First-principles data

crystal, system, method, dipole moment μ at an interatomic distance of 0.6 Å [D], dipole moment μ at an interatomic distance of 0.7 Å [D], dipole moment μ at an interatomic distance of 0.8 Å [D], dipole moment μ at an interatomic distance of 0.9 Å [D], dipole moment μ at an interatomic distance of 1 Å [D], dipole moment μ at an interatomic distance of 1.1 Å [D]
isolated system of one neutral magnesium atom and one neutral gold atom, "lowest electronic state found, positive if the Au end is positive", scalar-relativistic r2SCAN, 1.06, 0.85, 1.88, 2.10, -0.84, -0.48